DFT results

formula, symmetry, system, functional, remark, result
cubic inverse perovskite Ca3GeO, -, uniaxially strained by +1.5% along [001], hybrid DFT (HSE06), -, density 3.271 g/cm³; mean distance to the nearest neighbour 2.556 Å; shortest distance from O to its first shell of neighbours 2.353 Å; longest distance from O to its first shell of neighbours 2.394 Å; mean transverse strain -0.236 %
orthorhombic ordered Al0.25Ga0.75N, "Pmm2, #25", -, DFT (r2SCAN), -, density 5.449 g/cm³; mean distance to the nearest neighbour 1.916 Å; lattice constant a 3.158 Å; lattice constant b 6.317 Å; lattice constant c 4.463 Å; mean distance from the Al site to its 4 nearest neighbours 1.894 Å
triclinic HfZrTiTe5S, "P1, #1", -, r2SCAN+D3(BJ), -, density 6.368 g/cm³; mean distance to the nearest neighbour 2.660 Å; lattice constant a 6.661 Å; lattice constant b 6.684 Å; lattice constant c 7.672 Å; mean distance from S to its 3 nearest neighbours 2.496 Å
orthorhombic ordered Al0.5Ga0.5P0.25As0.25Sb0.5, "Amm2, #38", -, DFT (r2SCAN), -, density 4.473 g/cm³; mean distance to the nearest neighbour 2.490 Å; lattice constant a 4.145 Å; lattice constant b 8.287 Å; lattice constant c 11.73 Å; mean distance from Ga to its 4 nearest neighbours 2.541 Å
tetragonal CaCuAl, "I4/mmm, #139", -, DFT (r2SCAN), -, density 3.347 g/cm³; mean distance to the nearest neighbour 2.716 Å; lattice constant a 4.344 Å; lattice constant c 13.74 Å; shortest distance from Cu to another atom 2.536 Å
hexagonal ordered BaAgAs0.5P0.5, "P-6m2, #187", -, DFT (r2SCAN), -, density 6.107 g/cm³; mean distance to the nearest neighbour 2.906 Å; lattice constant a 4.568 Å; lattice constant c 8.973 Å; mean distance from the P site to its 3 nearest neighbours 2.637 Å
HfMoN2, P-6, -, DFT (r2SCAN), -, density 10.89 g/cm³; mean distance to the nearest neighbour 2.089 Å; lattice constant a 5.239 Å; lattice constant c 5.820 Å; mean distance from the Hf site to its first shell of neighbours 2.183 Å
tetragonal YIn4As5, "I-4m2, #119", -, DFT (r2SCAN), -, density 5.182 g/cm³; mean distance to the nearest neighbour 2.666 Å; lattice constant a 4.361 Å; lattice constant c 31.09 Å; mean distance from the As site to its 4 nearest neighbours 2.679 Å
tetragonal Mo2Ru3Al, "P4/mmm, #123", -, DFT (r2SCAN), -, density 10.20 g/cm³; mean distance to the nearest neighbour 2.630 Å; lattice constant a 2.895 Å; lattice constant c 10.14 Å; mean distance from the Mo site to its 14 nearest neighbours 2.858 Å
tetragonal Mg4P2O, "I4/mmm, #139", -, hybrid DFT (HSE06), -, density 2.690 g/cm³; mean distance to the nearest neighbour 2.245 Å; lattice constant a 4.017 Å; lattice constant c 13.40 Å; mean distance from the P site to its 9 nearest neighbours 2.777 Å
orthorhombic BeHgMnSe3, "Imm2, #44", -, hybrid DFT (HSE06), not the ground state, density 5.834 g/cm³; mean distance to the nearest neighbour 2.438 Å; lattice constant a 3.984 Å; lattice constant b 4.012 Å; lattice constant c 17.86 Å; mean distance from the Mn site to its 4 nearest neighbours 2.546 Å
Ca3CuAl3Si2, P-62m, -, DFT (r2SCAN), -, density 2.982 g/cm³; mean distance to the nearest neighbour 2.762 Å; lattice constant a 6.890 Å; lattice constant c 4.347 Å; mean distance from the Cu site to its 9 nearest neighbours 2.777 Å